| Crystal | Symmetry | Method | Bulk modulus K [GPa] | measured |
|---|---|---|---|---|
| BiTh3N3 | No. 12 | DFT (r2SCAN) | 110 | - |
| CaFe2O4-type magnesium aluminate | - | DFT (r2SCAN) | 216 | bulk modulus = 213 GPa (calcium ferrite type, pressure derivative fixed to 4) |
| magnesium oxide (MgO) | No. 187 | DFT (r2SCAN) | 164 | MgO (phase not stated): bulk modulus = 163.9 GPa (single crystal, 173 K, from single-crystal elastic constants) |
| Zr3Te4 | No. 176 | r2SCAN+rVV10 | 50 | - |
| Cs3Na2SnP3 | No. 64 | r2SCAN+rVV10 | 23 | - |
| CuMgSbO4 | No. 74 | DFT (r2SCAN) | 127 | - |
| MgInSbTe | No. 31 | DFT (r2SCAN) | 39 | - |
| Bi23MoSe30S6 | Cm | r2SCAN+rVV10 | 28 | - |
| Zn2TiGeO6 | No. 146 | DFT (r2SCAN) | 195 | - |
| half-Heusler MgPtSb | - | DFT (r2SCAN) | 105 | - |
| RaNi2P4 | Immm | DFT (r2SCAN) | 104 | - |
| BaSr3Ni4 | P3m1 | DFT (r2SCAN) | 26 | - |
| Ba3Ge2H2O6 | R-3m | r2SCAN+rVV10 | 70 | - |
| Mn2TaN3 | No. 36 | DFT (r2SCAN) | 131 | - |
| Ni3Ga3Ge2 | No. 166 | DFT (r2SCAN) | 129 | - |
| BaIr2Al2 | P4/nmm | r2SCAN+rVV10 | 55 | - |
| AgMgAlS3 | No. 9 | r2SCAN+rVV10 | 67 | - |
| MnCo6B3 | P63mc | DFT (r2SCAN) | 228 | - |
| W2CoSn | No. 139 | DFT (r2SCAN) | 151 | - |
| Zr4NiPd11 | No. 38 | DFT (r2SCAN) | 187 | - |
| Ga2MoO6 | No. 136 | DFT (r2SCAN) | 220 | - |
| NaPt | No. 166 | DFT (r2SCAN) | 103 | - |
| Hf3WC4 | No. 166 | DFT (r2SCAN) | 279 | - |
| Sr4LaAsSe4 | P42/m | r2SCAN+rVV10 | 51 | - |